Compound & Symmetry & Case & Theory & Remark & Result \\
\hline
AgCu & No. 129 & (1 0 1) surface, slab thickness = 8.3 Å & r2SCAN & - & density of states within about 0.2 eV of the Fermi level 0.302 states/eV per atom \\
Ag$_{3}$Cu$_{2}$ & No. 139 & (1 1 0) surface, slab thickness = 7.9 Å & LDA & doubtful: it includes the strain energy of another functional's geometry & surface energy 1.4 J/m2 \\